reaction Ir(acac)(CO)2(g) + 19/4 O2(g) → Ir(s) + 3 CO2(g) + 4 CO(g) + 7/2 H2O(g), acac: acetylacetonate by r²SCAN+rVV10//rev-vdW-DF2 (remark: this method missed its lab check, putting depositions too far uphill) → electronic reaction energy -15.35 eV, reaction free energy with each gas at 1 bar (200 °C) -18.80 eV, reaction free energy with each gas at 1 bar (300 °C) -19.48 eV, reaction free energy with each gas at 1 bar (400 °C) -20.16 eV
the reaction Ti(N(CH3)2)4(g) + 7 AlH3(N(CH3)3)(g) → Al3Ti(s) + 4 AlH2(N(CH3)2)(g) + 7 N(CH3)3(g) + 13/2 H2(g) by RPBE//rev-vdW-DF2 (remark: this method missed its lab check, putting depositions too far uphill) → electronic reaction energy 0.33 eV, reaction free energy with each gas at 1 bar (200 °C) -5.89 eV, reaction free energy with each gas at 1 bar (300 °C) -7.07 eV, reaction free energy with each gas at 1 bar (400 °C) -8.26 eV
the reaction 3 MoO2Cl2(g) + 5 Si2Cl6(g) + 6 H2(g) → Mo3Si(s) + 9 SiCl4(g) + 6 H2O(g) by RPBE//rev-vdW-DF2 (remark: this method missed its lab check, putting depositions too far uphill) → electronic reaction energy -3.70 eV, reaction free energy with each gas at 1 bar (200 °C) -3.18 eV, reaction free energy with each gas at 1 bar (300 °C) -3.26 eV, reaction free energy with each gas at 1 bar (400 °C) -3.31 eV
the reaction Ti(CH3CH(CH3)O)4(g) + 2 SiH3N(CH3)2(g) → TiSi2(s) + 4 CH3C(CH3)O(g) + 2 CH3NCH2(g) + 6 H2(g) by r²SCAN+rVV10//rev-vdW-DF2 (remark: this method missed its lab check, putting depositions too far uphill) → electronic reaction energy 9.09 eV, reaction free energy with each gas at 1 bar (200 °C) 1.90 eV, reaction free energy with each gas at 1 bar (300 °C) 0.65 eV, reaction free energy with each gas at 1 bar (400 °C) -0.61 eV